Formula & System & Theory & Remark & Result \\
\hline
amorphous SiO$_{2}$ surface bearing 4.1 OH groups per nm² & reaction Ru(chd)(CO)3 → Ru(chd)(CO)2* + CO (Ru(chd)(CO)3 = tricarbonyl(1,3-cyclohexadiene)ruthenium) at a full inhibitor layer of butylphosphonic acid (bound by BuPO3H2 + OH* → PC4H10O3* + H2O; 3.4 per nm²), less one molecule per cell,, cell footprint 1.45 nm² & optB88-vdW//r2SCAN+rVV10 & not checked against measurements; from a constrained structure, not a true saddle; one patch of a glass that a learned potential made; the slab has a lower form & transition-state energy (relative to the separated reactants) 0.91 eV; activation barrier (from the adsorbed state) 2.02 eV; shift of the transition-state energy by the inhibitor (inhibited less uninhibited surface, each at its best site) 0.33 eV \\
Cu(111) (clean surface) & reaction Hf(NEtMe)4 → C12H31HfN4* + H* (by C-H scission; Hf(NEtMe)4 = tetrakis(ethylmethylamido)hafnium) at a full inhibitor layer of pyridine (bound by pyridine → C5H4N* + ½ H2; 4.7 per nm²), less one molecule per cell,, cell footprint 1.48 nm² & r2SCAN+rVV10 & not checked against measurements & transition-state energy (relative to the separated reactants) 0.71 eV; activation barrier (from the adsorbed state) 1.85 eV; shift of the transition-state energy by the inhibitor (inhibited less uninhibited surface, each at its best site) 2.04 eV; reaction energy (from the separated reactants to the adsorbed products) 0.08 eV \\
amorphous Al$_{2}$O$_{3}$ surface bearing 7.2 OH groups per nm² & reaction O-H* + MoO2Cl2 → O-MoO2Cl* + HCl at a full inhibitor layer of chlorotrimethylsilane (bound by SiMe3Cl + H* → SiC3H9* + HCl; 2.7 per nm²), less one molecule per cell,, cell footprint 1.11 nm² & HSE06-D3(BJ)//r2SCAN+rVV10 & not checked against measurements; one patch of a glass that a learned potential made; the slab has a lower form & transition-state energy (relative to the separated reactants) -0.22 eV; activation barrier (from the adsorbed state) 0.99 eV; reaction energy (from the separated reactants to the adsorbed products) -0.90 eV; reaction energy (from the separated reactants to the separated products) -0.49 eV \\
amorphous HfO2 with 6.7 OH per nm² & reaction O-H* + AlMe2(OiPr) → O-AlMe(OiPr)* + CH4 (AlMe2(OiPr) = isopropoxodimethylaluminium), 1.19 nm² cell & ωB97M-V//r2SCAN+rVV10 & r2SCAN+rVV10 missed its lab check on barriers; one patch of a glass that a learned potential made & transition-state energy (relative to the separated reactants) -1.67 eV \\
amorphous Si$_{3}$N$_{4}$ film surface with NH$_{2}$ and NH site densities of 4.3 and 4.3 nm⁻², respectively & reaction [C2H3O2]* + MoOF4 → F* + [C2H3O2]MoOF3 at a full inhibitor layer of acetic acid (bound by AcOH + NH2* → C2H3O2* + NH3; 4.3 per nm²), cell footprint 1.16 nm² & optB88-vdW//r2SCAN+rVV10 & not checked against measurements; a higher saddle may lie on the way; an unconfirmed saddle; its edge-sharing tetrahedra may be unusually reactive; one patch of a glass that a learned potential made; the slab has a lower form & transition-state energy (relative to the separated reactants) 0.54 eV; activation barrier (from the adsorbed state) 1.83 eV \\
BPSG dielectric containing three boron and two phosphorus atoms per 14 silicon atoms (represented by Si$_{28}$B$_{6}$P$_{4}$O$_{75}$) & reaction B-O + H2 → B-H + H-O of one molecule with one B-O bond, arithmetic mean across 3 typical bonds & rev-vdW-DF2 on r2SCAN+rVV10 geometries & barely checked against measurements; the glass is a bond-switching model; probably about 0.2 eV too low, to judge by coupled cluster on molecules; at some sites the attacked bond doesn't fully break & transition-state energy (relative to the free gas and the empty glass) 2.08 eV; activation barrier (from the molecule's lowest state beside the bond) 2.16 eV \\
bare Ru(0001) & reaction Ru(dmbd)(CO)3 → C9H9O3Ru* + H* (by C-H scission; Ru(dmbd)(CO)3 = tricarbonyl(2,3-dimethylbutadiene)ruthenium) at a full inhibitor layer of acetic acid (bound by AcOH → C2H3O2* + ½ H2; 7.6 per nm²), less one molecule per cell,, 1.57 nm² cell & r2SCAN+rVV10 & not checked against measurements & transition-state energy (relative to the separated reactants) 1.53 eV; activation barrier (from the adsorbed state) 2.06 eV; shift of the transition-state energy by the inhibitor (inhibited less uninhibited surface, each at its best site) 5.38 eV \\
bare W(110) & reaction HfCp2Me2 → Hf(C5H5)2Me* + Me* (HfCp2Me2 = bis(cyclopentadienyl)dimethylhafnium) at a full inhibitor layer of trimethoxy(propyl)silane (bound by Si(nPr)(OMe)3 → SiC5H13O2* + CH2O* + ½ H2; 2.0 per nm²), less one molecule per cell,, 1.48 nm² cell & rev-vdW-DF2//r2SCAN+rVV10 & not checked against measurements; from a constrained structure, not a true saddle; the reference layer relaxed to a lower form; the true top may be higher & transition-state energy (relative to the separated reactants) -0.13 eV; activation barrier (from the adsorbed state) 1.41 eV; shift of the transition-state energy by the inhibitor (inhibited less uninhibited surface, each at its best site) 1.75 eV \\
wurtzite-structure (B4) CoO(0001) with 5.7 bridging OH per nm², standing in for the native oxide of cobalt & reaction O-H* + HfCl4 → O-HfCl3* + HCl at a full inhibitor layer of aniline (bound by aniline + OH* → C6H6N* + H2O; 3.6 per nm²), less one molecule per cell,, cell footprint 1.40 nm² & optB88-vdW//r2SCAN+rVV10 & not checked against measurements; from a constrained structure, not a true saddle; the true top may be higher; this method nearly closes the oxide's gap & transition-state energy (relative to the separated reactants) -1.79 eV; activation barrier (from the adsorbed state) 0.85 eV; shift of the transition-state energy by the inhibitor (inhibited less uninhibited surface, each at its best site) 0.48 eV \\
hydrogenated amorphous silicon carbonitride (a-SiCN:H, 39 at.% H, Si$_{36}$N$_{22}$C$_{28}$H$_{54}$ cell) & reaction Si-C + CH3OH → Si-OCH3 + H-C of one molecule with one Si-C bond, at one 1.89 Å Si–C bond selected for a low-energy product, attacked Si coordinated by 1 H, 1 N and 2 C, leaving C by 1 H and 3 Si at 90°, 110° and 146° to that bond & rev-vdW-DF2 on r2SCAN+rVV10 geometries & barely checked against measurements; the glass is a bond-switching model; probably about 0.2 eV too low, to judge by coupled cluster on molecules & transition-state energy (relative to the free gas and the empty glass) 1.08 eV; activation barrier (from the molecule's lowest state beside the bond) 1.66 eV \\
Mo(110) (clean surface) & reaction Mo(MeCp)(CO)2(NO) → O* + C8H7MoNO2* (Mo(MeCp)(CO)2(NO) = dicarbonyl(methylcyclopentadienyl)(nitrosyl)molybdenum) at a full inhibitor layer of bis(dimethylamino)dimethylsilane (bound by SiMe2(NMe2)2 → SiC6H17N2* + ½ H2; 2.0 per nm²), less one molecule per cell,, cell footprint 1.54 nm² & r2SCAN+rVV10 & not checked against measurements; from a constrained structure, not a true saddle & transition-state energy (relative to the separated reactants) -7.84 eV; shift of the transition-state energy by the inhibitor (inhibited less uninhibited surface, each at its best site) -1.06 eV \\
hydroxylated monoclinic ZrO2(-111), with 4.5 bridging OH per nm² & reaction O-H* + Ru(EtCp)2 → O-Ru(EtCp)* + EtCpH (Ru(EtCp)2 = bis(ethylcyclopentadienyl)ruthenium) at a full inhibitor layer of trimethoxy(propyl)silane (bound by Si(nPr)(OMe)3 + H* → SiC5H13O2* + CH4O; 2.3 per nm²), 1.33 nm² cell & optB88-vdW//r2SCAN+rVV10 & not checked against measurements; from a constrained structure, not a true saddle & transition-state energy (relative to the separated reactants) 3.89 eV; activation barrier (from the adsorbed state) 4.71 eV; shift of the transition-state energy by the inhibitor (inhibited less uninhibited surface, each at its best site) 3.36 eV \\
bare TiN(100) & reaction [C5H4N]* + MoCl5 → Cl* + [C5H4N]MoCl4* at a full inhibitor layer of pyridine (bound by pyridine → C5H4N* + ½ H2; 4.5 per nm²), 1.78 nm² cell & rev-vdW-DF2//r2SCAN+rVV10 & not checked against measurements; a structure isn't fully relaxed; from a constrained structure, not a true saddle & transition-state energy (relative to the separated reactants) 1.93 eV \\
amorphous Ta$_{2}$O$_{5}$ surface bearing 4.7 OH groups per nm² & reaction HfCp(OMe)3 → HfC8H14O3(H)* (in which the surface's O-H bond parts, with what it took from the surface in brackets; HfCp(OMe)3 = (cyclopentadienyl)trimethoxohafnium), cell footprint 1.27 nm² & optB88-vdW//r2SCAN+rVV10 & r2SCAN+rVV10 missed its lab check on barriers; from a constrained structure, not a true saddle; one patch of a glass that a learned potential made; the slab has a lower form & transition-state energy (relative to the separated reactants) -2.22 eV \\
a-SiC:H (42 at.% H, Si$_{40}$C$_{44}$H$_{60}$) & reaction Si-Si + H2O → Si-OH + H-Si of one molecule with one Si-Si bond, at one representative 2.41 Å bond, attacked Si coordinated to 3 C and 1 Si, leaving Si coordinated to 3 C and 1 Si at 100°, 104° and 118° to that bond & rev-vdW-DF2 on r2SCAN+rVV10 geometries & barely checked against measurements; the glass is a bond-switching model; probably about 0.2 eV too low, to judge by coupled cluster on molecules; the highest of 2 saddles & transition-state energy (relative to the free gas and the empty glass) 2.49 eV; activation barrier (from the molecule's lowest state beside the bond) 2.42 eV \\
amorphous TiO$_{2}$ surface bearing 4.1 OH groups per nm² & reaction O-[C5H13O2Si]* + MoO2Cl2 → O-MoOCl2(O[C5H13O2Si])* at a full inhibitor layer of trimethoxy(propyl)silane (bound by Si(nPr)(OMe)3 + H* → SiC5H13O2* + CH4O; 2.0 per nm²), less one molecule per cell,, cell footprint 1.46 nm² & ωB97M-V//r2SCAN+rVV10 & not checked against measurements; from a constrained structure, not a true saddle; one patch of a glass that a learned potential made & transition-state energy (relative to the separated reactants) -0.22 eV; activation barrier (from the adsorbed state) 1.08 eV \\
amorphous MoO3 with 4.1 OH per nm² (a model of molybdenum's native oxide) & reaction [C2H3O2]* + Ru(tmm)(CO)3 → [C2H3O2]Ru(tmm)(CO)2* + CO (Ru(tmm)(CO)3 = tricarbonyl(trimethylenemethane)ruthenium) at a full inhibitor layer of acetic acid (bound by AcOH + OH* → C2H3O2* + H2O; 4.1 per nm²), 1.46 nm² cell & rev-vdW-DF2//r2SCAN+rVV10 & not checked against measurements; a structure isn't fully relaxed; from a constrained structure, not a true saddle; one patch of a glass that a learned potential made; the reference layer relaxed to a lower form & transition-state energy (relative to the separated reactants) 1.36 eV; activation barrier (from the adsorbed state) 1.83 eV \\
Pt(111) (clean surface) & reaction Hf(NMe2)4 → Hf(NMe2)3* + NMe2* (Hf(NMe2)4 = tetrakis(dimethylamido)hafnium) at a full inhibitor layer of acetylacetone (enol) (bound by Hacac → C5H7O2* + ½ H2; 2.4 per nm²), cell footprint 1.67 nm² & r2SCAN+rVV10 & not checked against measurements; from a constrained structure, not a true saddle; other bonds change too; the inhibitors move aside, over an unknown barrier & transition-state energy (relative to the separated reactants) 0.51 eV; activation barrier (from the adsorbed state) 1.38 eV; shift of the transition-state energy by the inhibitor (inhibited less uninhibited surface, each at its best site) 3.89 eV \\
amorphous Si$_{2}$N$_{2}$O network & reaction Si-N + NH3 → Si-NH2 + H-N of one molecule with one Si-N bond, one scissile bond (1.87 Å) chosen for a low-lying product state, attacked Si centre bound to 1 O and 3 N, leaving-group N bound to 3 Si at 89° and 153° to the scissile bond & r2SCAN+rVV10 & barely checked against measurements; a learned potential made the glass; probably about 0.2 eV too low, to judge by coupled cluster on molecules; the highest of 2 saddles & transition-state energy (relative to the free gas and the empty glass) 0.52 eV; activation barrier (from the molecule's lowest state beside the bond) 1.02 eV \\